Relaxed structures from a DFT study of Co at the coincidence interface of Rh(111) with two sheets of graphene

They can include metastable forms and reference structures, such as a clean host or a free molecule. Learned potentials proposed many of the starting structures, and made any amorphous part.

A slab (C64CoRh91, net moment 4.2 μB), relaxed in r2SCAN+rVV10 with the first 45 atoms held:
156
Lattice="9.3746 2.3196 0 -6.6962 6.9589 0 0 0 32.23" pbc="T T F"
C -3.356 3.497 9.67
C 5.347 3.485 9.67
C 4 3.873 9.671
C 6.356 4.457 9.671
C 3.663 5.233 9.67
C 4.673 6.205 9.671
C 5.68 2.144 9.925
C 3.005 2.914 9.928
C 7.684 4.075 9.928
C -2.361 4.456 9.925
C 2.336 5.615 9.925
C 4.34 7.546 9.928
C 4.676 1.186 10.109
C 3.344 1.572 10.128
C 7.012 1.767 10.12
C -0.698 2.72 10.128
C 8.012 2.727 10.109
C 1.674 3.304 10.109
C -1.03 4.066 10.109
C 1.343 4.65 10.12
C -2.7 5.798 10.12
C -4.032 6.185 10.109
C 2.008 6.963 10.109
C 3.008 7.923 10.128
C 2.346 0.584 10.385
C 0.992 0.979 10.434
C 0.657 2.349 10.385
C 9.347 2.323 10.385
C -0.012 5.023 10.369
C -0.347 6.391 10.406
C -1.7 6.785 10.369
C 0.67 7.366 10.369
Rh 0.968 2.531 12.643
Rh 9.034 2.502 12.643
Rh -0.329 4.842 12.638
Rh -4.348 7.182 12.643
Rh -1.699 7.15 12.638
Rh 0.985 7.182 12.638
Rh -1.703 2.513 12.715
Rh 3.668 2.546 12.715
Rh 6.334 2.536 12.712
Rh -3.027 4.827 12.712
Rh 5.01 4.845 12.739
Rh 2.348 4.853 12.712
Rh 3.69 7.157 12.715
Co 1.613 3.317 4.884
C -3.357 3.511 6.528
C 5.35 3.509 6.533
C 5.014 4.864 6.494
C 3.68 5.257 6.526
C -1.685 1.768 6.61
C 4.354 2.54 6.592
C 3.013 2.926 6.617
C -2.019 3.124 6.585
C 6.687 3.122 6.591
C 2.672 4.288 6.583
C -3.692 4.864 6.583
C -5.031 5.25 6.606
C 3.34 6.604 6.587
C -0.011 0.029 6.694
C 2.337 0.601 6.691
C 4.68 1.191 6.667
C -0.352 1.377 6.684
C 7.021 1.771 6.668
C 2.002 1.958 6.685
C 0.654 2.343 6.699
C 0.32 3.705 6.681
C -1.024 4.092 6.659
C 1.329 4.68 6.681
C -1.35 5.443 6.689
C -2.689 5.829 6.66
C 0.993 6.033 6.702
C -0.345 6.412 6.725
C -5.366 6.6 6.679
C 2 6.992 6.669
C -3.022 7.181 6.684
C -0.678 7.764 6.695
C 1.664 8.342 6.689
Rh 5.012 1.739 14.85
Rh -1.675 4.08 14.85
Rh 0.987 4.06 14.841
Rh -3.033 6.402 14.841
Rh -0.346 6.392 14.841
Rh 2.319 6.397 14.85
Rh 1.006 8.713 14.841
Rh -0.337 1.749 14.86
Rh 2.325 1.746 14.86
Rh 3.661 4.064 14.859
Rh 6.362 4.068 14.859
Rh -5.705 6.401 14.86
Rh 5.008 6.404 14.859
Rh 0.992 0.98 17.025
Rh 3.677 0.979 17.021
Rh -3.028 3.3 17.02
Rh -0.35 3.305 17.021
Rh 2.332 3.3 17.024
Rh 5.011 3.301 17.021
Rh 7.687 3.3 17.024
Rh -4.365 5.617 17.024
Rh -1.687 5.619 17.014
Rh 0.992 5.618 17.015
Rh 3.671 5.617 17.02
Rh -0.347 7.939 17.014
Rh 2.327 7.934 17.021
Rh -1.684 2.524 19.219
Rh 0.991 2.525 19.221
Rh 3.668 2.526 19.219
Rh 6.352 2.523 19.214
Rh 9.031 2.527 19.221
Rh -0.348 4.845 19.213
Rh 2.328 4.846 19.214
Rh 5.01 4.846 19.211
Rh -3.023 4.85 19.214
Rh -4.365 7.168 19.221
Rh -1.686 7.167 19.213
Rh 0.994 7.165 19.214
Rh 3.673 7.169 19.219
Rh -0.347 1.754 21.418
Rh 2.334 1.755 21.418
Rh 5.012 1.754 21.413
Rh -1.685 4.073 21.413
Rh 0.994 4.075 21.413
Rh 3.673 4.074 21.413
Rh 6.35 4.073 21.413
Rh -5.702 6.392 21.418
Rh -3.022 6.392 21.413
Rh -0.345 6.393 21.412
Rh 2.333 6.393 21.413
Rh 5.012 6.392 21.413
Rh 0.993 8.712 21.413
Rh 0.994 0.981 23.585
Rh 3.673 0.98 23.585
Rh -3.024 3.3 23.584
Rh -0.346 3.302 23.585
Rh 2.333 3.301 23.586
Rh 5.011 3.3 23.584
Rh 7.689 3.3 23.586
Rh -4.363 5.62 23.586
Rh -1.684 5.62 23.586
Rh 0.993 5.621 23.586
Rh 3.672 5.62 23.583
Rh -0.346 7.939 23.586
Rh 2.332 7.939 23.585
Rh -1.686 2.528 25.734
Rh 0.993 2.529 25.734
Rh 3.671 2.529 25.734
Rh 6.349 2.529 25.734
Rh 9.028 2.529 25.734
Rh -3.025 4.847 25.734
Rh -0.347 4.848 25.735
Rh 2.332 4.849 25.734
Rh 5.01 4.848 25.733
Rh -4.365 7.168 25.734
Rh -1.687 7.168 25.735
Rh 0.993 7.168 25.735
Rh 3.672 7.168 25.734

A slab (C64Rh91), relaxed in r2SCAN+rVV10 with the first 45 atoms held:
155
Lattice="9.3746 2.3196 0 -6.6962 6.9589 0 0 0 32.23" pbc="T T F"
C -3.356 3.497 9.67
C 5.347 3.485 9.67
C 4 3.873 9.671
C 6.356 4.457 9.671
C 3.663 5.233 9.67
C 4.673 6.205 9.671
C 5.68 2.144 9.925
C 3.005 2.914 9.928
C 7.684 4.075 9.928
C -2.361 4.456 9.925
C 2.336 5.615 9.925
C 4.34 7.546 9.928
C 4.676 1.186 10.109
C 3.344 1.572 10.128
C 7.012 1.767 10.12
C -0.698 2.72 10.128
C 8.012 2.727 10.109
C 1.674 3.304 10.109
C -1.03 4.066 10.109
C 1.343 4.65 10.12
C -2.7 5.798 10.12
C -4.032 6.185 10.109
C 2.008 6.963 10.109
C 3.008 7.923 10.128
C 2.346 0.584 10.385
C 0.992 0.979 10.434
C 0.657 2.349 10.385
C 9.347 2.323 10.385
C -0.012 5.023 10.369
C -0.347 6.391 10.406
C -1.7 6.785 10.369
C 0.67 7.366 10.369
Rh 0.968 2.531 12.643
Rh 9.034 2.502 12.643
Rh -0.329 4.842 12.638
Rh -4.348 7.182 12.643
Rh -1.699 7.15 12.638
Rh 0.985 7.182 12.638
Rh -1.703 2.513 12.715
Rh 3.668 2.546 12.715
Rh 6.334 2.536 12.712
Rh -3.027 4.827 12.712
Rh 5.01 4.845 12.739
Rh 2.348 4.853 12.712
Rh 3.69 7.157 12.715
C 5.303 3.532 6.526
C 4.968 4.886 6.499
C 3.628 5.273 6.534
C 5.973 5.853 6.53
C 4.633 1.214 6.648
C 6.977 1.794 6.646
C 4.298 2.567 6.579
C 2.959 2.953 6.6
C -2.062 3.147 6.577
C 6.642 3.146 6.575
C -1.059 4.112 6.647
C 7.647 4.113 6.594
C 2.624 4.307 6.583
C -3.737 4.886 6.586
C 3.294 6.626 6.587
C 4.299 7.592 6.607
C 2.29 0.634 6.677
C -0.389 1.407 6.66
C 1.955 1.988 6.664
C 0.616 2.374 6.671
C 9.321 2.373 6.674
C 0.281 3.727 6.667
C 1.286 4.693 6.651
C -1.394 5.466 6.674
C -2.733 5.852 6.652
C 0.951 6.046 6.676
C -0.389 6.433 6.7
C -5.411 6.625 6.669
C 1.956 7.012 6.653
C -3.067 7.206 6.671
C -0.724 7.787 6.671
C 1.62 8.366 6.668
Rh 5.012 1.739 14.85
Rh -1.675 4.08 14.85
Rh 0.987 4.06 14.84
Rh -3.033 6.403 14.84
Rh -0.346 6.392 14.841
Rh 2.319 6.397 14.85
Rh 1.006 8.713 14.84
Rh -0.337 1.749 14.86
Rh 2.325 1.746 14.86
Rh 3.661 4.064 14.859
Rh 6.362 4.068 14.859
Rh -5.705 6.401 14.86
Rh 5.008 6.404 14.859
Rh 0.992 0.98 17.025
Rh 3.676 0.979 17.02
Rh -3.028 3.3 17.02
Rh -0.35 3.305 17.02
Rh 2.332 3.3 17.023
Rh 5.011 3.301 17.021
Rh 7.687 3.3 17.023
Rh -4.365 5.618 17.023
Rh -1.687 5.619 17.014
Rh 0.992 5.618 17.014
Rh 3.671 5.617 17.02
Rh -0.347 7.939 17.014
Rh 2.327 7.934 17.02
Rh -1.684 2.524 19.218
Rh 0.991 2.525 19.221
Rh 3.668 2.526 19.218
Rh 6.352 2.523 19.214
Rh 9.031 2.527 19.221
Rh -0.348 4.845 19.213
Rh 2.327 4.846 19.214
Rh 5.01 4.846 19.211
Rh -3.023 4.85 19.214
Rh -4.365 7.168 19.221
Rh -1.686 7.167 19.213
Rh 0.994 7.165 19.213
Rh 3.672 7.169 19.218
Rh -0.347 1.754 21.417
Rh 2.334 1.755 21.418
Rh 5.012 1.754 21.412
Rh -1.685 4.074 21.412
Rh 0.994 4.075 21.413
Rh 3.673 4.074 21.413
Rh 6.35 4.073 21.412
Rh -5.702 6.392 21.418
Rh -3.022 6.392 21.413
Rh -0.345 6.393 21.411
Rh 2.333 6.393 21.413
Rh 5.012 6.392 21.413
Rh 0.993 8.712 21.413
Rh 0.994 0.981 23.585
Rh 3.673 0.981 23.585
Rh -3.024 3.301 23.583
Rh -0.346 3.302 23.585
Rh 2.333 3.302 23.585
Rh 5.011 3.3 23.583
Rh 7.689 3.3 23.585
Rh -4.363 5.62 23.585
Rh -1.684 5.62 23.586
Rh 0.993 5.621 23.586
Rh 3.672 5.621 23.583
Rh -0.346 7.939 23.586
Rh 2.332 7.94 23.585
Rh -1.686 2.529 25.734
Rh 0.993 2.529 25.733
Rh 3.671 2.529 25.734
Rh 6.349 2.529 25.733
Rh 9.028 2.529 25.734
Rh -3.025 4.848 25.734
Rh -0.347 4.848 25.734
Rh 2.332 4.849 25.733
Rh 5.01 4.848 25.733
Rh -4.365 7.168 25.734
Rh -1.687 7.168 25.735
Rh 0.993 7.168 25.734
Rh 3.672 7.168 25.734

A slab (C64CoRh91, net moment 4.2 μB), relaxed in r2SCAN+rVV10 with the first 45 atoms held:
156
Lattice="9.3746 2.3196 0 -6.6962 6.9589 0 0 0 32.23" pbc="T T F"
C -3.356 3.497 9.67
C 5.347 3.485 9.67
C 4 3.873 9.671
C 6.356 4.457 9.671
C 3.663 5.233 9.67
C 4.673 6.205 9.671
C 5.68 2.144 9.925
C 3.005 2.914 9.928
C 7.684 4.075 9.928
C -2.361 4.456 9.925
C 2.336 5.615 9.925
C 4.34 7.546 9.928
C 4.676 1.186 10.109
C 3.344 1.572 10.128
C 7.012 1.767 10.12
C -0.698 2.72 10.128
C 8.012 2.727 10.109
C 1.674 3.304 10.109
C -1.03 4.066 10.109
C 1.343 4.65 10.12
C -2.7 5.798 10.12
C -4.032 6.185 10.109
C 2.008 6.963 10.109
C 3.008 7.923 10.128
C 2.346 0.584 10.385
C 0.992 0.979 10.434
C 0.657 2.349 10.385
C 9.347 2.323 10.385
C -0.012 5.023 10.369
C -0.347 6.391 10.406
C -1.7 6.785 10.369
C 0.67 7.366 10.369
Rh 0.968 2.531 12.643
Rh 9.034 2.502 12.643
Rh -0.329 4.842 12.638
Rh -4.348 7.182 12.643
Rh -1.699 7.15 12.638
Rh 0.985 7.182 12.638
Rh -1.703 2.513 12.715
Rh 3.668 2.546 12.715
Rh 6.334 2.536 12.712
Rh -3.027 4.827 12.712
Rh 5.01 4.845 12.739
Rh 2.348 4.853 12.712
Rh 3.69 7.157 12.715
Co 0.639 7.345 4.92
C 5.33 3.485 6.537
C 4.996 4.837 6.502
C 3.657 5.223 6.537
C 6.001 5.804 6.535
C 4.324 2.518 6.596
C 2.986 2.903 6.618
C -2.035 3.098 6.591
C 6.668 3.107 6.588
C 7.674 4.065 6.613
C 2.653 4.255 6.597
C -3.709 4.837 6.591
C 3.331 6.574 6.587
C 4.328 7.543 6.613
C 2.317 0.585 6.698
C 4.651 1.168 6.672
C -0.36 1.36 6.688
C 7.003 1.751 6.661
C 1.983 1.938 6.689
C 0.644 2.324 6.698
C 9.356 2.332 6.701
C 0.309 3.675 6.693
C -1.032 4.062 6.668
C 1.317 4.633 6.673
C -1.373 5.41 6.694
C -2.707 5.802 6.668
C 0.981 5.987 6.701
C -0.366 6.379 6.724
C -5.381 6.577 6.688
C 1.989 6.962 6.66
C -3.042 7.157 6.693
C -0.706 7.739 6.7
C 1.655 8.324 6.7
Rh 5.012 1.739 14.85
Rh -1.675 4.08 14.85
Rh 0.987 4.06 14.841
Rh -3.033 6.402 14.841
Rh -0.346 6.392 14.841
Rh 2.319 6.397 14.85
Rh 1.006 8.713 14.841
Rh -0.337 1.749 14.86
Rh 2.325 1.746 14.86
Rh 3.661 4.064 14.859
Rh 6.361 4.068 14.859
Rh -5.705 6.401 14.86
Rh 5.008 6.404 14.859
Rh 0.992 0.98 17.025
Rh 3.677 0.979 17.021
Rh -3.028 3.3 17.02
Rh -0.35 3.305 17.021
Rh 2.332 3.3 17.024
Rh 5.011 3.301 17.021
Rh 7.687 3.3 17.024
Rh -4.365 5.618 17.024
Rh -1.687 5.619 17.015
Rh 0.992 5.618 17.015
Rh 3.671 5.617 17.021
Rh -0.347 7.939 17.014
Rh 2.327 7.934 17.02
Rh -1.684 2.524 19.218
Rh 0.991 2.525 19.221
Rh 3.668 2.526 19.219
Rh 6.352 2.523 19.214
Rh 9.031 2.527 19.221
Rh -0.348 4.845 19.213
Rh 2.328 4.846 19.214
Rh 5.01 4.846 19.211
Rh -3.023 4.85 19.214
Rh -4.365 7.168 19.221
Rh -1.686 7.167 19.213
Rh 0.994 7.165 19.214
Rh 3.673 7.169 19.219
Rh -0.347 1.754 21.418
Rh 2.334 1.755 21.418
Rh 5.012 1.754 21.413
Rh -1.685 4.073 21.413
Rh 0.994 4.075 21.413
Rh 3.673 4.074 21.413
Rh 6.35 4.073 21.413
Rh -5.702 6.392 21.418
Rh -3.022 6.392 21.413
Rh -0.345 6.393 21.412
Rh 2.333 6.393 21.413
Rh 5.012 6.392 21.413
Rh 0.993 8.712 21.413
Rh 0.994 0.981 23.585
Rh 3.673 0.981 23.585
Rh -3.024 3.3 23.584
Rh -0.346 3.302 23.585
Rh 2.333 3.301 23.586
Rh 5.011 3.3 23.584
Rh 7.689 3.3 23.586
Rh -4.362 5.62 23.586
Rh -1.684 5.62 23.586
Rh 0.993 5.621 23.586
Rh 3.672 5.621 23.583
Rh -0.346 7.939 23.586
Rh 2.332 7.939 23.585
Rh -1.686 2.528 25.734
Rh 0.993 2.529 25.734
Rh 3.671 2.529 25.734
Rh 6.349 2.529 25.734
Rh 9.028 2.529 25.734
Rh -3.025 4.847 25.734
Rh -0.347 4.848 25.735
Rh 2.332 4.849 25.734
Rh 5.01 4.848 25.733
Rh -4.365 7.168 25.734
Rh -1.687 7.168 25.735
Rh 0.993 7.168 25.735
Rh 3.672 7.168 25.734
